crystal & space group & case & theory & remark & result \\
\hline
tin disulfide (SnS$_{2}$) & - & 2D sheet, under an in-plane biaxial strain of +3% & PBE & - & energy relative to the unstrained cell 17.46 meV/atom; mean in-plane stress, positive in tension 2.241 N/m \\
GeSSe & - & 2D sheet, under an in-plane biaxial strain of +0.8% & PET-OMat-S (machine-learned potential) & - & energy relative to the unstrained cell 1.274 meV/atom; mean in-plane stress, positive in tension 0.701 N/m \\
Cd$_{2}$ZnS$_{2}$Se & Imm2 & +3% uniaxial deformation along [100], cell otherwise fixed & Stillinger-Weber (force field) & - & energy relative to the unstrained cell 7.974 meV/atom; uniaxial stress, positive in tension 3.462 GPa \\
AgCu3In2 & Amm2 & -1.2% biaxial strain in the (001) plane & MACE-MPA-0 (machine-learned potential) & - & energy relative to the unstrained cell 1.120 meV/atom; mean in-plane stress, positive in tension -0.888 GPa \\
AgCu$_{2}$Sn & Pm & +2.4% strain applied along the [001] axis & PET-OMAD-S (machine-learned potential) & - & energy relative to the unstrained cell 1.537 meV/atom; uniaxial stress, positive in tension 1.301 GPa \\
Cd2Hg2ZnTe5 & R3m & +0.75% biaxial strain in the (0001) plane & MACE-MPA-0 (machine-learned potential) & - & energy relative to the unstrained cell 0.844 meV/atom; mean in-plane stress, positive in tension 0.504 GPa \\
ordered Si$_{0.5}$Ge$_{0.5}$ & R$\bar{3}$m & under biaxial strain of -1.5% in the (11$\bar{2}$0) plane, other dimensions fixed & GFN1-xTB (tight binding) & - & energy relative to the unstrained cell 6.282 meV/atom; mean in-plane stress, positive in tension -2.988 GPa \\
ordered Sn$_{0.25}$Ge$_{0.75}$ & P3m1 & -1.2% strain applied along the [0001] axis & GFN1-xTB (tight binding) & - & energy relative to the unstrained cell 1.045 meV/atom; uniaxial stress, positive in tension -1.118 GPa \\
In$_{2}$GaSb$_{2}$Bi & Imm2 & -3% strain applied along the [001] axis & LDA & doubtful & energy relative to the unstrained cell 3.389 meV/atom \\
CsPbBr$_{2}$I & P4/mmm & (100) biaxial strain, ε = +1.6% & PBE+D3 & - & energy relative to the unstrained cell 3.541 meV/atom; mean in-plane stress, positive in tension 0.749 GPa \\
BiInGa2O6 & R3 & +2.4% shear strain between [1-100] and [0001] & PBE & - & energy relative to the unstrained cell 1.196 meV/atom; shear stress 1.222 GPa \\
ordered Ga$_{0.5}$Al$_{1.5}$O$_{3}$ & R3 & (11$\bar{2}$0) biaxial strain, ε = -1.5% & PBEsol & - & energy relative to the unstrained cell 6.337 meV/atom; mean in-plane stress, positive in tension -7.459 GPa \\
ordered Ta$_{0.5}$Nb$_{0.5}$C & Cm & -1.5% strain applied along the [100] axis & PET-MAD-S 1.6 (machine-learned potential) & - & energy relative to the unstrained cell 1.848 meV/atom; uniaxial stress, positive in tension -3.532 GPa \\
trigonal selenium & P3$_{2}$21 & +1.5% strain applied along the [11$\bar{2}$0] axis & PBE+D3(BJ) & - & energy relative to the unstrained cell 0.306 meV/atom; uniaxial stress, positive in tension 0.303 GPa \\
MgBi$_{2}$TiO$_{6}$ & R$\bar{3}$ & under biaxial strain of +1.5% in the (0001) plane, other dimensions fixed & SevenNet-0 (machine-learned potential) & - & energy relative to the unstrained cell 4.395 meV/atom; mean in-plane stress, positive in tension 3.503 GPa \\
ordered Cd$_{0.75}$Hg$_{0.25}$Te & Cm & (100) biaxial strain, ε = +1% & PBEsol & - & energy relative to the unstrained cell 1.357 meV/atom; mean in-plane stress, positive in tension 0.706 GPa \\